Computed values

| Compound | Symmetry | Theory | E$_{form}$ [eV per atom] |
|---|---|---|---|
| AlAgSiO$_{4}$ | I-4 | r²SCAN | -2.51 |